TbRhSn (P-62m) by DFT-r2SCAN (remark: 4f moments left out) => net magnetic moment μ 0.00 Bohr magnetons per atom
Be2SiAs2I2 (P-4m2) by HSE06+D3 => net magnetic moment μ 0.00 Bohr magnetons per atom
cesium hexachlorobismuthate(III) (P2₁/c) by r²SCAN+rVV10 => net magnetic moment μ 0.00 Bohr magnetons per atom
Zn₂CuRh (P4/mmm) by DFT (LDA) => net magnetic moment μ 0.00 Bohr magnetons per atom
ordered Cs₀.₅Li₀.₅O (Cmme) by r²SCAN+rVV10 => net magnetic moment μ 0.00 Bohr magnetons per atom
BeMgSe₂ (Pna2₁) by r²SCAN+rVV10 => net magnetic moment μ 0.00 Bohr magnetons per atom
Pt₃LaGe₂ (P6/mmm) by DFT-r2SCAN => net magnetic moment μ 0.00 Bohr magnetons per atom
BaI2 (Fm-3m) by DFT-r2SCAN => net magnetic moment μ 0.00 Bohr magnetons per atom
Bi₂LaO₄Cl (P4/mmm) by r²SCAN+D4 => net magnetic moment μ 0.00 Bohr magnetons per atom
In₂Pt (I4/mcm) by DFT-PBE => net magnetic moment μ 0.00 Bohr magnetons per atom
RuLaPO (P4/nmm) by DFT-r2SCAN => net magnetic moment μ 0.00 Bohr magnetons per atom
Be₂Zr (P6/mmm) by DFT-r2SCAN => net magnetic moment μ 0.00 Bohr magnetons per atom
Sc₄C₂PI (R3̄m) by r²SCAN+rVV10 => net magnetic moment μ 0.00 Bohr magnetons per atom
Sn₂USb (P4/mmm) by DFT-r2SCAN => net magnetic moment μ 0.00 Bohr magnetons per atom
BeCu₂SiSe₄ (I4̄2m) by DFT-r2SCAN => net magnetic moment μ 0.00 Bohr magnetons per atom
ytterbium nickel borocarbide (I4/mmm) by DFT-r2SCAN => net magnetic moment μ 0.00 Bohr magnetons per atom
CaZnF4 (I41/a) by DFT-r2SCAN => net magnetic moment μ 0.00 Bohr magnetons per atom
V₁₂B₁₆H (Cmm2) by DFT-r2SCAN => net magnetic moment μ 0.00 Bohr magnetons per atom
Au₂PdLu (P4/mmm) by DFT-PBEsol => net magnetic moment μ 0.00 Bohr magnetons per atom
Nb₃Cl₇ (I4/m) by r²SCAN+rVV10 => net magnetic moment μ 0.00 Bohr magnetons per atom
PtScCa (I4/mmm) by DFT-r2SCAN => net magnetic moment μ 0.00 Bohr magnetons per atom
NiH (Fm-3m) by r²SCAN+rVV10 => net magnetic moment μ 0.00 Bohr magnetons per atom
SrAl2O4 (Pnma) by DFT-r2SCAN => net magnetic moment μ 0.00 Bohr magnetons per atom
AuBaSi (P6̄m2) by DFT-PBE => net magnetic moment μ 0.00 Bohr magnetons per atom
TlPd₂Y₅ (P4/mmm) by DFT-r2SCAN (remark: the magnetic order is undecided) => net magnetic moment μ 0.00 Bohr magnetons per atom
AuPt₆Sb (Fm3̄m) by r²SCAN+rVV10 => net magnetic moment μ 0.00 Bohr magnetons per atom
PtLuCa (I4/mmm) by DFT-r2SCAN => net magnetic moment μ 0.00 Bohr magnetons per atom
FeCoP4 (P21/c) by DFT-r2SCAN (remark: the magnetic order is undecided) => net magnetic moment μ 0.00 Bohr magnetons per atom
sodium hydroxide (Pbcm) by DFT-r2SCAN => net magnetic moment μ 0.00 Bohr magnetons per atom
BeKAs (P4/nmm) by r²SCAN+rVV10 => net magnetic moment μ 0.00 Bohr magnetons per atom
zinc hexafluorogermanate (R3̄) by DFT-r2SCAN => net magnetic moment μ 0.00 Bohr magnetons per atom
silver subfluoride (Ag2F) (P-3m1) by r²SCAN+rVV10 => net magnetic moment μ 0.00 Bohr magnetons per atom